LaRhGe (lanthanum rhodium germanide) (No. 194), (11-20) face, 8.5 Å film by HSE06 (remark: doubtful: it includes the strain energy of another functional's geometry) -> surface energy γ 1.18 J m-2
K3NbSe2Te2(110) slab (No. 42), 8.1 Å film by r2SCAN -> surface energy γ 0.20 J m-2
Sc3AsSe2 (C2/m), (010) surface, 17.2 Å film by r2SCAN -> surface energy γ 1.25 J m-2
U2PN2 (P-3m1), (11-20) surface, 7.5 Å film by LDA (remark: doubtful: it includes the strain energy of another functional's geometry) -> surface energy γ 1.94 J m-2
LiZrSe2 (lithium zirconium selenide) (No. 164), (11-20) face, 11.0 Å film by PET-OMAD-S (machine-learned potential) -> surface energy γ 0.80 J m-2
ordered Mg0.5Hg0.25Zn0.25Te(11-20) slab (No. 156), 6.7 Å film by PET-MAD-S 1.6 (machine-learned potential) -> surface energy γ 0.30 J m-2
PbSnSSe(010) slab (No. 8), 18.8 Å film by HSE06 -> surface energy γ 0.20 J m-2
NpAsTe(100) slab (No. 129), 8.1 Å film by r2SCAN (remark: doubtful: the cell isn't fully relaxed) -> surface energy γ 0.55 J m-2
scandium sesquitelluride(001) slab (No. 70), 6.1 Å film by HISS (remark: doubtful: it includes the strain energy of another functional's geometry) -> surface energy γ 0.41 J m-2
Ag5Cu2 (R-3m), (11-20) surface, 7.0 Å film by BEEF-vdW (remark: doubtful: it includes the strain energy of another functional's geometry) -> surface energy γ 0.88 J m-2
IrRhGe4 (iridium rhodium germanide) (No. 141), (110) face, 4.2 Å film by PET-OMAD-S (machine-learned potential) -> surface energy γ 1.06 J m-2
MnPbTeO6(11-20) slab (No. 149), 5.1 Å film by HSE06 (remark: not the ground state) -> surface energy γ 0.99 J m-2
Hf2Pt2AlSb (hafnium platinum aluminum antimonide) (No. 122), (110) face, 8.8 Å film by r2SCAN -> surface energy γ 1.93 J m-2
W2Al intermetallic (No. 164), (11-20) face, 6.6 Å film by HSE06 (remark: doubtful: it includes the strain energy of another functional's geometry) -> surface energy γ 2.76 J m-2
Pt2Ni3Sn4 intermetallic (No. 156), (11-20) face, 6.2 Å film by PBEsol -> surface energy γ 1.25 J m-2
HgZn3STe3 (P3m1), (11-20) surface, 8.5 Å film by PBEsol -> surface energy γ 0.13 J m-2